{"compound": "Cd2GeSiAs4", "space_group": "I-4, tetragonal", "method": "PET-MAD-S 1.6 (machine-learned potential)", "shear modulus (Hill average) [GPa]": 31.36, "Young's modulus (Hill average) [GPa]": 80.55, "elastic constant C11 [GPa]": 94.65, "elastic constant C12 [GPa]": 48.71, "elastic constant C13 [GPa]": 48.78, "elastic constant C33 [GPa]": 80.21}
{"compound": "CuAsS2", "space_group": "Pnma", "method": "GGA-PBEsol", "remark": "doubtful", "mean electronic relative permittivity": 15.74, "mean lattice thermal conductivity at 300 K [W/(m K)]": 2.788, "mean lattice thermal conductivity at 300 K with a single isotope of each element [W/(m K)]": 2.793, "long-wavelength refractive index (mean over directions)": 3.967}
{"compound": "InAlPAs", "space_group": "P-4m2, tetragonal", "method": "GGA-PBEsol", "elastic Debye temperature [K]": 328.9}
{"compound": "Cd4ZnSe2Te3", "space_group": "R3m, rhombohedral", "method": "EV93", "hole mass (harmonic mean over directions) [m_e]": 0.315}
{"compound": "CsMgBeCl5", "space_group": "P1, triclinic", "method": "HSE06 hybrid DFT", "volume [Å³ per atom]": 30.8}
{"compound": "HgZnSn2Sb4", "space_group": "I-4, tetragonal", "system": "shear strain of +1.5% between the [110] and [001] directions", "method": "PET-OMat-S (machine-learned potential)", "remark": "without LO-TO splitting", "highest zone-center phonon [cm⁻¹]": 174}
{"compound": "NaCdP", "space_group": "P4/nmm, tetragonal", "method": "PET-OMAD-S (machine-learned potential)", "formation energy [eV per atom]": -0.30}
{"compound": "Ta2Ru3VN6", "space_group": "P-6m2, hexagonal", "method": "r2SCAN meta-GGA", "formation energy [eV per atom]": -0.09}
{"compound": "La3YP4", "space_group": "Pm-3m", "method": "PET-OMAD-S (machine-learned potential)", "transverse speed of sound in a polycrystal [km/s]": 2.419, "elastic Debye temperature [K]": 273.8}
{"compound": "rock-salt YN", "system": "-1.5% strain applied along the [001] axis", "method": "rSCAN", "computed band gap [eV]": 0.45, "expt.": "unstrained YN (Fm-3m): band gap 1.5 eV"}
{"compound": "ScAlN2", "space_group": "Pmmn", "system": "-1.5% uniaxial strain along [100]", "method": "HSE06 hybrid DFT", "computed band gap [eV]": 1.88}
{"compound": "VNbC2", "space_group": "P-6m2", "system": "on the lattice of TaNbC2", "method": "GGA-PBEsol", "resistivity times mean free path, ρλ (in the basal plane) [10⁻¹⁶ Ω m²]": 11.44, "resistivity times mean free path, ρλ (along c) [10⁻¹⁶ Ω m²]": 6.098}
{"compound": "FeCuN", "space_group": "P4/nmm", "system": "at 12 GPa", "method": "r2SCAN meta-GGA", "remark": "without LO-TO splitting", "highest zone-center phonon [cm⁻¹]": 565}
{"compound": "MnCoNiTl", "space_group": "F-43m, cubic", "method": "r2SCAN meta-GGA", "formation energy [eV per atom]": 0.11}
{"compound": "PbAg2S2", "space_group": "P-3m1, trigonal", "system": "in the unit cell of BaAg2S2", "method": "r2SCAN meta-GGA", "mean distance to the nearest neighbour [Å]": 2.785, "mean distance from the Pb site to its 6 nearest neighbours [Å]": 3.075}
{"compound": "CaCd2GeSi", "space_group": "I4mm, tetragonal", "system": "in the unit cell of CaAg2GeSi", "method": "r2SCAN+D3(BJ)-ATM", "computed band gap [eV]": 0.00}